C10H20O2 in P2_1 | r2SCAN+rVV10 shifted to the HSE06 gap | E_onset (direct absorption, α = 1/μm): 7.43 eV | calculated absorption threshold measured from the band-gap energy: 0.22 eV | E_onset (direct absorption, α = 10/μm): 8.42 eV | direct absorption coefficient at 589 nm: 0.00 per μm | photovoltaic efficiency limit of a 0.5 μm film from direct optical transitions: 0.0 %
Zn2Ti3N in P4_132 | r2SCAN | Zn NQCC (absolute value): 8.60 MHz | frequency of the uppermost Zn NQR line: 2.58 MHz | electric field gradient Vzz at N: -0.11 ×10²¹ V/m² | N-site field-gradient asymmetry parameter: 0.00 | N NQCC (absolute value): 0.056 MHz | frequency of the uppermost N NQR line: 0.042 MHz
Sn4RbS8 in C2/m, tin-119 Mössbauer spectra | r2SCAN+rVV10 | average Mössbauer isomer shift (IS) referenced to CaSnO3 or SnO2: 1.48 mm/s
GaBiSr2Se5 in Cmc2_1 | HSE06 | calculated minimum direct band gap: 1.97 eV | calculated SOC-corrected band gap: 1.58 eV | calculated minimum vertical band gap in the presence of SOC: 1.83 eV